Simulation summary

threefold-coordinated Si atom with one dangling bond and three Si neighbours, near the interface between HfO2 and Si(001), 0.7 Å into the Si from interface 2, the lower (001) face of Si against HfO2, total charge 0, reaction: Si-Cl + H2O → Si-OH + HCl by r2SCAN meta-GGA (remark: one path at one site in one model; an end point may not be fully relaxed; more than one step, with one saddle converged; not checked against measurements) → energy of the transition state relative to the neutral passivated site alone and H2O in the gas 1.27 eV
Si dangling bond bonded to three C atoms near the interface between nitrided SiO2 and the polar faces of 4H-SiC, 0.7 Å into the 4H-SiC from interface 1, the Si face, (0001), of 4H-SiC against nitrided SiO2, total charge 0, reaction: Si-F + H2O → Si-OH + HF by r²SCAN+rVV10 (remark: one path at one site in one model; an end point may not be fully relaxed; not checked against measurements) → energy of the transition state relative to the neutral passivated site alone and H2O in the gas 1.28 eV, energy of the final state relative to the neutral passivated site alone and H2O in the gas -0.20 eV